cubic Laves phase LaPt2
functional: PBE+D3
net magnetization: 0.00 μB/atom

Ti3GeC2 (P63/mmc)
functional: SCAN
net magnetization: 0.00 μB/atom

KV4O10 (Cmcm)
functional: rev-vdW-DF2
remark: in its own antiferromagnetic order
net magnetization: 0.00 μB/atom

orthorhombic chromium monoboride
functional: r²SCAN+D4
remark: in its own antiferromagnetic order
net magnetization: 0.00 μB/atom